Computed values

Within rev-vdW-DF2, the (100) surface of ZrTi₄Ir (C2/m) (8.1 Å film) is found to have a work function of 3.48 eV.
Within r2SCAN, the (001) surface of CoS₂Cl₂ (C2/m) (13.9 Å film) is found to have an average nearest-neighbor distance ⟨dNN⟩ of 2.129 Å, a slab thickness d between the centres of the outermost atoms of 13.07 Å and a minimum nearest-neighbour distance of 1.912 Å.
Within HSE06, the (110) surface of VW₂Cr₃ (P4/mmm) (6.3 Å film) is found to have a density of states within about 0.2 eV of the Fermi energy of 0.692 states/eV per atom.
Within r2SCAN+rVV10, the (100) surface of CaTiF₆ (C2/m) (8.2 Å film) is found to have a theoretical direct band gap of 5.377 eV.
Within r2SCAN, the (100) surface of BaCuSF (P4/nmm) (16.1 Å film) is found to have a surface energy per unit area of 0.51 J m⁻².
Within DD-r2SCANH, La2Ti2SiO9 (C2/m) is found to have a theoretical max. energy gap near EF of 4.831 eV and a theoretical gap between the highest occupied and lowest unoccupied levels of 4.831 eV.
Within PBEsol, the (100) surface of Mg₄CuZn (I422) (13.1 Å film) is found to have a work function of 3.49 eV.
Within r2SCAN+SOC, Sn replacing Nb (Sn_Nb) in TiNbCo₆ (P-6m2) (1 in 6) is found to have a density of states within about 0.4 eV of the Fermi energy of 1.101 states/eV per atom.
Sb replacing Se (Sb_Se) in TiSn₃S₆Se₂ (C2) (1 in 4) was studied in HSE06, where its substitution energy equals 1.76 eV.
Within r2SCAN, Se replacing P (Se_P) (site 3 of 4) in In₅AlP₄As₂ (Pm) (1 in 16) is found to have a theoretical max. energy gap near EF of 0.872 eV and a theoretical gap between the highest occupied and lowest unoccupied levels of 0.000 eV.
Within PBEsol, Hf₂Nb₂Ti₃C₇ (R-3m) is found to have a heat of formation of -0.85 eV per atom.
Within r2SCAN+rVV10, the (110) surface of NbFeIrAl (F-43m) (6.4 Å film) is found to have a magnetic moment per atom of 0.43 Bohr magnetons per atom.
The (010) surface of Cd₅ZnO₆ (C2/m) (14.7 Å film) was studied in r2SCAN, where its average nearest-neighbor distance ⟨dNN⟩ equals 2.222 Å, its slab thickness d between the centres of the outermost atoms equals 12.99 Å and its minimum nearest-neighbour distance equals 2.060 Å.
The (100) surface of LaPdGeP (P4/nmm) (10.4 Å film) was studied in HSE12s, where its density of states within about 0.2 eV of the Fermi energy equals 0.489 states/eV per atom.
Within HISS, the (10-11) surface of KSnF₃ (R-3) (10.7 Å film) is found to have an ionization energy of 6.17 eV.
The (001) surface of TlCl (Fm-3m) (12.7 Å film) was studied in sX-LDA, where its ionization energy equals 6.07 eV.
Fe substituting for Pt in PtNiAl2 (I-4m2) (1 in 9) was studied in r2SCAN, where its density of states within about 0.4 eV of the Fermi energy equals 0.289 states/eV per atom, its DOS spin polarization near EF equals -15.82 %, its cell spin magnetic moment equals 2.494 Bohr magnetons and its highest spin moment of any atom equals 2.452 Bohr magnetons.
The (110) surface of MgPd₂Ga (Fm-3m) (6.5 Å film) was studied in r2SCAN, where its theoretical energy band gap equals 0.00 eV.
The (11-20) surface of NaLuO₂ (R-3m) (9.9 Å film) was studied in HSE12, where its ionization energy equals 5.37 eV.
The (11-20) surface of TiNbAlN (P-6m2) (6.0 Å film) was studied in r2SCAN, where its surface energy per unit area equals 2.30 J m⁻².
A neutral vacant Br site (Va_Br) in Tl₅Te₂Br (I4/mcm) (32-atom cell) was studied in r2SCAN, where its average outward breathing displacement of the defect's nearest neighbours equals -0.031 Å and its maximum atomic displacement in the host lattice equals 0.282 Å.
Within HLE16, elpasolite Rb₂NaErF₆ is found to have a highest spin moment of any atom of 2.582 Bohr magnetons.
Mg replacing Zn (Mg_Zn) in Y₄Au₃Zn (P4/mmm) (1 in 4) was studied in PBEsol, where its density of states within about 0.4 eV of the Fermi energy equals 0.743 states/eV per atom.
Within HSE12, the (001) surface of MgS (P4₂/mnm) (10.2 Å film) is found to have a theoretical energy band gap of 4.53 eV.
Within HISS, Nb₂W₂STe₇ (P3m1) is found to have a density of states within about 0.4 eV of the Fermi energy of 0.352 states/eV per atom.
A neutral H interstitial in Fe2Ni9Cu (P4/mmm) (48-atom cell) was studied in BEEF-vdW, where its density of states within about 0.4 eV of the Fermi energy equals 0.869 states/eV per atom, its DOS spin polarization near EF equals -57.17 %, its cell spin magnetic moment equals 42.5 Bohr magnetons and its highest spin moment of any atom equals 2.816 Bohr magnetons.
Within PBEsol, the (10-10) surface of Zr2VFe3 (P63/mmc) (8.7 Å film) (remark: doubtful) is found to have a density of states within about 0.2 eV of the Fermi energy of 1.126 states/eV per atom, a DOS spin polarization near EF of -5.50 % and a highest spin moment of any atom of 1.976 Bohr magnetons.
Within r2SCAN, ordered InTe₀.₅S₀.₅ (Pmn2₁) (remark: doubtful: it relaxed to a cell whose proportions differ from the given one's by over 8%) is found to have an effective mass of electrons of 0.37 m_e.
Within AM05, Hf₂Zr₂FeNiAs₂ (Pm) is found to have a density of states within about 0.4 eV of the Fermi energy of 0.747 states/eV per atom.
Within r2SCAN+D3(BJ), Ag replacing Hg (Ag_Hg) in β-HgS (1 in 27) (remark: doubtful) is found to have a cell spin magnetic moment of 0.000 Bohr magnetons and a highest spin moment of any atom of 0.000 Bohr magnetons.
Within LDA, the (11-20) surface of Li₂BaSrSb₂ (P-3m1) (7.2 Å film) is found to have an ionization energy of 3.74 eV.
Within HSE06, the (10-10) surface of Y3MnAl3Si2 (P-62m) (5.9 Å film) (remark: not the ground state) is found to have a magnetic moment per atom of 0.46 Bohr magnetons per atom.